We ran r2SCAN+rVV10 on the reaction Ru(tmm)(CO)3 → C7H5O3Ru* + H* (by C-H scission; Ru(tmm)(CO)3 = tricarbonyl(trimethylenemethane)ruthenium) at a full inhibitor layer of iodoethane (bound by EtI → C2H4* + I* + ½ H2; 2.5 per nm²) on bare Ru(0001) (1.57 nm² cell) (remark: an unconfirmed saddle) and found that its length of the reacting C–H bond in the transition-state structure is 1.48 Å, its length of the reacting H–Ru bond in the transition-state structure is 1.65 Å and its length of the reacting C–Ru bond in the transition-state structure is 2.09 Å.